Computed values

compound; space group; system; functional; remark; result
Hf(NH)Cl* → Hf(HCl)N* on Hf/N-terminated HfN(100); -; -; harmonic transition-state theory on optB88-vdW//rev-vdW-DF2; "the same calculation in rev-vdW-DF2 missed its lab check on barriers; the program warned about an electronic state; probably too high; no saddle, and the path may rise further; a reactant or product has no intact minimum"; "log10 of the forward rate constant in s⁻¹ (200 °C) -19.9; log10 of the forward rate constant in s⁻¹ (300 °C) -13.8; log10 of the forward rate constant in s⁻¹ (400 °C) -9.6"
bixbyite In2O3; Ia-3; Ga on In's site next to a vacancy of In, charge 0, spin 1/2, on the In site with 6 O at a mean 2.19 Å and the In site with 6 O at a mean 2.19 Å, about C1 symmetry, nucleus: O with 4 In at 2.17 to 2.23 Å, 3.6 Å from the atom with the most spin; HSE06; -; "principal ¹⁷O hyperfine value (smallest in size) -1.70 MHz; principal ¹⁷O hyperfine value (middle in size) -1.90 MHz; principal ¹⁷O hyperfine value (largest in size) -11.8 MHz; core-polarization part of the isotropic ¹⁷O hyperfine coupling 2.56 MHz"
m-hafnia; -; N_{O}-H_{i}, O sublattice position coordinated by 3 Hf atoms, mean separation 2.08 Å, total spin magnetization 1 μB (charge state +3), 0 μB (charge state +2), metastable state of the +3 defect; DD-r²SCAN; "it has rearranged away from the named sites; one charge is never the lowest (negative U); the pair isn't bound at some charges"; "mass-weighted displacement ΔQ between the charge states (+3/+2) 2.71 amu^½ Å; largest displacement of an atom between the charge states (+3/+2) 0.18 Å"
adsorbed CHCCCH on Ru(10-15); -; -; RPBE//rev-vdW-DF2; the same calculation in rev-vdW-DF2 missed its lab check on binding energies; "harmonic free energy of adsorption at 10 Pa (200 °C) -2.34 eV; harmonic free energy of adsorption at 10 Pa (300 °C) -2.05 eV; harmonic free energy of adsorption at 10 Pa (400 °C) -1.77 eV"
InAl7N8; Cm, No. 8; Ti_{In} center, ordered alloy; r2SCAN; -; "unpaired electrons (charge +1) 0.0; unpaired electrons (charge 0) 1"
gas-phase DEA channel Al(allyl) + e⁻ → allyl⁻ + Al; -; -; ωB97M-V//ωB97X-D3(BJ); not checked against measurements; thermochemical threshold energy at 0 K 2.26 eV
Zr + Cd system (two neutral atoms in free space); -; lowest-energy electronic solution found, classical scattering integral over the repulsive part of the pair potential, energy as E_CM; scalar-relativistic LDA; not checked against measurements; "momentum-transfer cross section (at 100 eV) 4.99 Å²; momentum-transfer cross section (at 300 eV) 3.16 Å²; momentum-transfer cross section (at 1000 eV) 1.81 Å²; momentum-transfer cross section (at 3000 eV) 0.966 Å²"
t-phase Hf0.5Zr0.5O2 (P42/nmc) with 6.25% Sr (cation-site basis) and 3.12% compensating O vacancies (O-site basis); -; zero external stress, random alloy modelled by one Hf15Zr15Sr2O62 SQS; HSE06; "the same calculation in r2SCAN+rVV10 missed its lab check; the tetragonal cell is distorted, and is tetragonal only on average"; "mean static permittivity (at fixed strain) 31.2; lowest principal static permittivity (at fixed strain) 26.9; middle principal static permittivity (at fixed strain) 30.2; highest principal static permittivity (at fixed strain) 36.6"
Si(111) with all top-layer Si atoms singly H-terminated; -; reaction Si-H* + SiH3(NiPr2) → Si-SiH3* + HNiPr2 (ligand exchange on a hydrogen-ended surface), simulation cell of area 1.15 nm²; HSE06-D3(BJ)//r²SCAN+rVV10; not checked against measurements; "adsorption energy before reaction (negative if bound) -0.55 eV; reaction energy (from the separated reactants to the separated products) -0.21 eV; reaction energy (from the separated reactants to the adsorbed products, before desorption) -0.55 eV; desorption energy of the gaseous product 0.34 eV"
SiCl4 on the (101) surface of α-cristobalite SiO2 carrying 4.9 Si–CH3 groups per nm²; -; molecular adsorption, coverage 0.61 nm⁻²; r²SCAN+rVV10; -; "net Bader charge on the adsorbate 0.00 e; vacuum level shift on adsorption 0.05 eV"
(0001)-oriented α-Al2O3 with a hydroxylated surface, 15.3 bridge-bonded OH per nm²; -; reaction O-H* + SiMe3(OEt) → O-SiMe3* + EtOH (first ligand exchange), surface supercell of 1.37 nm²; r²SCAN+rVV10; not checked against measurements; "adsorption energy before reaction (negative if bound) -0.82 eV; reaction energy (from the separated reactants to the separated products) 1.58 eV; reaction energy (from the separated reactants to the separated products, at the best site found) -0.04 eV; reaction energy (from the separated reactants to the adsorbed products, before desorption) 0.80 eV; desorption energy of the gaseous product 0.79 eV"
diamond (carbon); -; C_{i}-C_{i}, charge -1, spin 1/2, about C1 symmetry, nucleus: C with 4 C at 1.53 to 1.55 Å, 2.4 Å from the atom with the most spin; DD-PBE0 on HSE06 geometries; -; "isotropic ¹³C hyperfine coupling a 31.8 MHz; axial ¹³C hyperfine coupling b (A∥ = a + 2b) 1.76 MHz; net spin on the atom (in its Voronoi cell) 0.021 electrons"
amorphous In-Ga-Zn oxide (In:Ga:Zn = 1:3:2); -; "O atom (bonded to 2 Ga and 1 Zn; 3.60 Å from the defect) at an O vacancy (charge +2; the missing O was bonded to 2 In and 1 Zn; nearest metals In at 2.2 Å, In at 2.5 Å, Zn at 2.7 Å, Ga at 3.4 Å and Ga at 3.5 Å)"; r2SCAN; "such values missed their lab check; a learned potential made the glass; includes a lasting rearrangement of the glass"; "quadrupole coupling C_Q of ¹⁷O 5.91 MHz; field-gradient asymmetry η 0.53"
Mo adatom on O-precovered Mo(110) (8.0 O/nm²); -; A = 1.12 nm²; optB88-vdW//rev-vdW-DF2; the same calculation in rev-vdW-DF2 missed its lab check on clean surfaces; "formation energy (against Mo(s)) 1.80 eV; change in adsorption energy from the clean surface (positive if weaker) 0.78 eV"
amorphous In-Ga-Zn oxide (In:Ga:Zn = 2:1:1); -; "Zn atom (bonded to 4 O; 2.42 Å from the defect) at interstitial H (charge +1; as a hydroxyl; nearest metals Zn at 2.2 Å, Ga at 2.4 Å, Zn at 2.4 Å, In at 2.6 Å and In at 2.8 Å)"; r2SCAN; "such values missed their lab check; a learned potential made the glass; the sign means little, as η is near 1"; "quadrupole coupling C_Q of ⁶⁷Zn -13.7 MHz; field-gradient asymmetry η 0.95"
Σ31 (651)[-111] symmetric tilt grain boundary in bcc W; -; -; r2SCAN; this method missed its lab check; "grain boundary energy 2.353 J/m²; excess volume per area 0.26 Å"